{"compound": "(110) silicon with a SiO₂ overlayer", "system": "Si dangling bond (backed by three Si, a centre of the Pb family) near the interface, 0.7 Å into the Si from interface 2, total charge 0, reaction: Si• + H2 → Si-H + H", "method": "r²SCAN", "remark": "one path at one site in one model; the released atom ends up bonded, not free; only H's modes are counted; the same calculation in HSE06 missed its lab check", "zero-point correction to the forward barrier (with hydrogen) [eV]": -0.145, "zero-point correction to the forward barrier (with deuterium) [eV]": -0.103, "zero-point correction to the reverse barrier (with hydrogen) [eV]": -0.143, "zero-point correction to the reverse barrier (with deuterium) [eV]": -0.101, "zero-point correction to the reaction energy (with hydrogen) [eV]": -0.002, "zero-point correction to the reaction energy (with deuterium) [eV]": -0.001}
{"compound": "an O vacancy near the interface of Si4O5N2 on Si(001)", "system": "0.3 Å into the amorphous Si4O5N2 from interface 1, total charge +1, reaction: Si-H-Si → Si-Si + H on a nearby anion", "method": "r²SCAN", "remark": "one path at one site in one model; an end point may not be fully relaxed; more than one step, with one saddle converged; the path dips below its start; the products have a lower arrangement; only H's modes are counted; not checked against measurements", "zero-point correction to the forward barrier (with hydrogen) [eV]": -0.080, "zero-point correction to the forward barrier (with deuterium) [eV]": -0.057, "zero-point correction to the reverse barrier (with hydrogen) [eV]": -0.182, "zero-point correction to the reverse barrier (with deuterium) [eV]": -0.129, "zero-point correction to the reaction energy (with hydrogen) [eV]": 0.102, "zero-point correction to the reaction energy (with deuterium) [eV]": 0.072}
{"compound": "an O vacancy near the interface of amorphous SiO2 on amorphous InGaZnO4", "system": "3.1 Å into the amorphous InGaZnO4 from interface 2, total charge 0, reaction: the O vacancy + H2 → 2 H on its cations", "method": "r²SCAN", "remark": "one path at one site in one model; an end point may not be fully relaxed; more than one step, with one saddle converged; the path dips below its start; the path dips below its end; the reactants have a lower arrangement; only H's modes are counted; not checked against measurements", "zero-point correction to the forward barrier (with hydrogen) [eV]": -0.018, "zero-point correction to the forward barrier (with deuterium) [eV]": -0.013, "zero-point correction to the reverse barrier (with hydrogen) [eV]": 0.022, "zero-point correction to the reverse barrier (with deuterium) [eV]": 0.016, "zero-point correction to the reaction energy (with hydrogen) [eV]": -0.040, "zero-point correction to the reaction energy (with deuterium) [eV]": -0.029}
{"compound": "Si DB with three Si nearest neighbours near the interface of Si(001)/SiO₂/HfO₂", "system": "0.6 Å into the Si from interface 4, the lower (001) face of Si against SiO2, total charge 0, reaction: Si• + NH3 → Si-NH2 + H", "method": "r²SCAN", "remark": "one path at one site in one model; the released atom ends up bonded, not free; the bonds that change differ from those named; the products have a lower arrangement; only H's modes are counted; not checked against measurements", "zero-point correction to the forward barrier (with hydrogen) [eV]": -0.240, "zero-point correction to the forward barrier (with deuterium) [eV]": -0.170, "zero-point correction to the reverse barrier (with hydrogen) [eV]": -0.064, "zero-point correction to the reverse barrier (with deuterium) [eV]": -0.046, "zero-point correction to the reaction energy (with hydrogen) [eV]": -0.175, "zero-point correction to the reaction energy (with deuterium) [eV]": -0.124}